Calculated properties

## ZnS (space group F-43m), interstitial Frank partial, b = 1/3⟨111⟩, ξ = ⟨110⟩, SF plane (111), best core geometry from the search, dipole configuration under periodic boundary conditions, core spacing 19 Å
HSE06 on r2SCAN geometries results
remark: not checked against measurements
average line energy of the S- and Zn-terminated dislocation cores, sum of core, elastic strain and fault terms: 1.041 eV/Å

## BAs (space group F-43m), 60° perfect dislocation, Burgers vector 1/2⟨110⟩, line along ⟨110⟩, glide plane (111), core structure: glide set, with a 5/7 ring and a single period, dipole array with cores 17 Å apart
HSE06 on r2SCAN geometries results
remark: not checked against measurements; the cell has little or no gap, so it may not be converged
mean line energy of the As and B cores, including core and elastic contributions: 1.812 eV/Å

## AlN (space group P6<sub>3</sub>mc), perfect a-type screw dislocation in the basal plane, Burgers vector 1/3⟨11-20⟩, line along ⟨11-20⟩, core structure: shuffle set, in the middle of a six-membered ring, dipole array with cores 15 Å apart
HSE06 on r2SCAN geometries results
remark: not checked against measurements
E/L (core + elastic): 1.543 eV/Å